Calculated properties

formula  method  E$_{b}$ [meV/Å^2]  van der Waals gap [Å]  interface dipole potential step [eV]
2D heterostructure MgCl$_{2}$/GeSe  r²SCAN+rVV10  11.7  3.49  -0.137
2D heterostructure In2Se3-tet/HfNBr  r²SCAN+rVV10  12.5  3.56  0.0569
arsenene on GaSe  r²SCAN+rVV10  11.5  3.67  0.0498
GaSe on HfNBr  r²SCAN+rVV10  12.9  3.63  0.0437